crystal  symmetry  functional  remark  excess enthalpy over a mechanical mixture of R-3m K3Cu3As2 and R-3m Cs3Cu3As2 [meV per atom]
Cs2KCu3As2  R-3m  PET-OMat-S (machine-learned potential)  doubtful: the cell and its end members may not have kept one structure  42.20